Simulation summary

According to hybrid DFT (HSE06), tetragonal Ta3Ti3In2 in I4mm has a ΔH_f of -0.1 eV atom⁻¹.
According to r²SCAN0, cubic calcium dihydride (CaH2) in Fm-3m (+0.5% (001) biaxial strain) has a calculated smallest direct gap of 5.246 eV, an energy relative to the unstrained structure of 0.124 meV/atom and a mean in-plane stress σ_∥ (positive = tensile) of 0.566 GPa.